Simulation summary

2H-WSe2, C on the Se site, 1 out of 16; rMGGAC; theoretical widest gap near the Fermi level: 0.239 eV; theoretical gap between filled and empty levels: 0.239 eV; vs observed: WSe2 (P63/mmc): band gap 1.2 eV (n-type)
Pb5SSe2Te2 (space group I4mm), (100) facet, 9.3-Å-thick slab; r²SCAN+SOC (remark: doubtful: it includes the strain energy of another functional's geometry); surface energy: 0.20 J/m2